Simulation summary

At the DD-PBE0 on HSE06 geometries level, interstitial Ru in monoclinic HfO2 in P21/c (charge +2, spin 1, about Ci symmetry, nucleus: Ru with 4 O at 2.00 Å and 2 Hf at 2.56 to 2.57 Å, part of the defect and with the most spin) (remark: transition-metal guests' couplings missed their lab check; the ground state is unsure; the orbital term is left out, and may be large) shows an isotropic HFCC of ¹⁰¹Ru of -39.9 MHz and a ¹⁰¹Ru uniaxial hyperfine parameter (A∥ − A_iso)/2 of 16.6 MHz.